Task: estimate the r²SCAN result for Lu₂Se (P6₃/mmc, #194).
Answer: formation energy -1.18 eV per atom

Q: What does r²SCAN give for Cu₅Ga₉Se₁₆ (P4̄m2, #115)?
A: The formation energy is -0.61 eV per atom.

Task: estimate the r²SCAN result for Fe₆₅Si₆₃ (Pm3̄m, #221).
Answer: formation energy -0.27 eV per atom

Q: What does r²SCAN give for GdNiGe3 (Cmmm)?
A: The formation energy is -0.60 eV per atom.

Task: estimate the r²SCAN result for CaAl4 (I4/mmm).
Answer: formation energy -0.22 eV per atom

Q: What does r²SCAN+rVV10 give for Bi24RuSb7S48 (P1)?
A: The formation energy is -0.37 eV per atom.

Q: What does GGA-PBEsol give for CuGaTi₂ (P4/mmm, #123)?
A: The formation energy is -0.31 eV per atom.

Task: estimate the r²SCAN result for Sr24Hf3SiO32 (Pm-3m).
Answer: formation energy -3.10 eV per atom

Task: estimate the r²SCAN result for SrNiO3 (Pm-3m).
Answer: formation energy -1.74 eV per atom

Task: estimate the r²SCAN result for CNi₂₇Si₃₆ (Cm, #8) (nonmagnetic calculation).
Answer: formation energy -0.34 eV per atom

Task: estimate the HSE result for O₅Pb₃Ti (P2₁, #4).
Answer: formation energy -1.77 eV per atom

Task: estimate the r²SCAN+rVV10 result for CsSe₃Sn (P1̄, #2).
Answer: formation energy -0.82 eV per atom

Q: What does DFT-LDA give for YTaGe (P4/nmm)?
A: The formation energy is -0.66 eV per atom.

Task: estimate the r²SCANh result for AsCa₈O₃₈Ta₁₁ (P2, #3).
Answer: formation energy -3.09 eV per atom

In the lab, Tl2Se (phase not stated) shows a formation enthalpy of -94.1 kJ/mol (298.15 K).
Task: estimate the r²SCAN result for Tl2Se (P-3m1) (no spin).
Answer: formation energy -0.44 eV per atom

Task: estimate the r²SCAN+rVV10 result for ErIn₆Sc (P4/mmm, #123).
Answer: formation energy -0.47 eV per atom

Q: What does r²SCAN give for Ba₃Ga₃O₁₄SbSi₂ (P321, #150)?
A: The formation energy is -2.69 eV per atom.

Task: estimate the r²SCAN result for Be₂Li₃Pd₃ (P6̄2m, #189).
Answer: formation energy -0.45 eV per atom

Task: estimate the r²SCAN result for Al₁₆NbO₄₀Ti₇ (Fmm2, #42).
Answer: formation energy -3.25 eV per atom

In experiments on La6O12W (phase not stated), the formation enthalpy is -6412 kJ/mol.
Q: What does HSE give for La₆O₁₂W (R3̄, #148)?
A: The formation energy is -3.33 eV per atom.

Q: What does GGA-PBEsol give for Ba₃CuGa₂ (C2/c, #15)?
A: The formation energy is -0.27 eV per atom.

Q: What does r²SCAN give for CoGe₃Ni₁₂ (P4/mmm, #123)?
A: The formation energy is -0.17 eV per atom.

Q: What does r²SCANh give for inverse spinel Ga₂MgO₄ (Imma, #74)?
A: The formation energy is -2.41 eV per atom.

Task: estimate the r²SCAN result for Ag₂S₃ (Fdd2, #43).
Answer: formation energy 0.00 eV per atom

Q: What does GGA-PBEsol give for A-site-ordered perovskite CaCu₃O₁₂Ru₄?
A: The formation energy is -1.15 eV per atom.

Measurements on CaSn (Cmcm) find a formation enthalpy of -38 kcal/mol (298 K).
Q: What does r²SCAN give for CaSn (Cmcm, #63)?
A: The formation energy is -0.75 eV per atom.

Q: What does r²SCAN+U give for Cu₁₆In₇O₃₂V (C2, #5)?
A: The formation energy is -1.15 eV per atom.

Q: What does r²SCAN give for CoTc₃ (P6₃/mmc, #194)?
A: The formation energy is 0.00 eV per atom.

Task: estimate the r²SCAN result for Al₂CTe (Pna2₁, #33).
Answer: formation energy -0.29 eV per atom

Q: What does HSE give for ordered Ba₀.₇₅Sr₀.₂₅Si₂O₂N₂ (P1, #1)?
A: The formation energy is -2.16 eV per atom.

Q: What does r²SCAN give for Sr5Tl3 (I4/mcm)?
A: The formation energy is -0.41 eV per atom.

Q: What does r²SCAN give for As₂CaNi₂ (I4/mmm, #139)?
A: The formation energy is -0.73 eV per atom.